DFT results

monoclinic MnAu2F8 in P21/c, No. 14 was studied in r2SCAN+U and HSE06, where its strongest IR peak position equals 555 cm⁻¹, its absolute infrared intensity of the most intense band equals 833 km/mol, its total IR intensity equals 2136 km/mol and its largest ωLO among the polar modes equals 638 cm⁻¹. Within r2SCAN+rVV10, rhombohedral TlErTe2 in R-3m, No. 166 (at a temperature of 300 K) is found to have an a-axis phonon thermal conductivity κph of 1.4 W m-1 K-1, a b-axis lattice thermal conductivity of 1.4 W m-1 K-1 and a lattice part of the thermal conductivity along c of 1.2 W m-1 K-1. ZnMnSn2O6 in R3 was studied in r2SCAN+U, where its calculated Eg (direct) equals 1.21 eV and its calculated electronic band gap Eg with SOC included equals 1.21 eV. orthorhombic Ba4GaTaO8 in Cmmm, No. 65 was studied in DFT (r2SCAN), where its Ba a-axis RMS displacement at 298 K equals 0.083 Å, its b-axis RMS displacement of Ba at 298 K equals 0.073 Å, its Ba c-axis RMS displacement at 298 K equals 0.083 Å, its Ga a-axis RMS displacement at 298 K equals 0.075 Å, its b-axis RMS displacement of Ga at 298 K equals 0.066 Å and its Ga c-axis RMS displacement at 298 K equals 0.074 Å.